First-principles data

* wurtzite CuCl, (0001) biaxial strain, ε_∥ = +1%, ε_⊥ = 0: PW91 lowest optical phonon frequency at Γ (imaginary shown as negative) 43.70 cm⁻¹
* GaAlNP in R3m: DFT-r2SCAN lowest optical phonon frequency at Γ (imaginary shown as negative) 99.98 cm⁻¹
* HfVN2 in P-6m2, +2.4% equibiaxial strain in (0001): DFT-PBEsol lowest optical phonon frequency at Γ (imaginary shown as negative) 142.1 cm⁻¹
* NiCu2 in Fm-3m: DFT-PBEsol lowest optical phonon frequency at Γ (imaginary shown as negative) 187.8 cm⁻¹